Simulation summary

When HfTiN in Cmmm, #65 (-2% biaxial strain in the (100) plane) is calculated with optB88-vdW, the D(E) averaged from about 0.2 eV below to about 0.2 eV above EF is 0.453 states/eV per atom, the strain energy is 16.49 meV per atom and the average in-plane stress (tensile positive) is -10.14 GPa.

We ran LDA on Hf3TiCN3 in P4mm, #99 and found that its D(E) averaged from about 0.2 eV below to about 0.2 eV above EF is 0.319 states/eV per atom.

We ran PBE on ordered Ge0.5Si2Sn0.5C2 in Imm2, #44 (+2% biaxial strain in the (001) plane) and found that its D(E) averaged from about 0.2 eV below to about 0.2 eV above EF is 0.111 states/eV per atom, its strain energy is 9.105 meV per atom and its average in-plane stress (tensile positive) is 5.479 GPa.

When Ca2LaNbO6 in P4/mmm, #123 is calculated with BLYP, the D(E) averaged from about 0.2 eV below to about 0.2 eV above EF is 0.175 states/eV per atom.